{"formula": "WMo2Si6", "sg": "C222", "case": "-1.5% biaxial strain in the (001) plane", "xc": "GGA-PBE", "lattice constant a [Å]": 4.551, "lattice constant b [Å]": 7.876, "lattice constant c [Å]": 6.689, "density [g/cm³]": 7.539, "mean distance to the nearest neighbour [Å]": 2.579, "shortest distance from Mo to its first shell of neighbours [Å]": 2.586}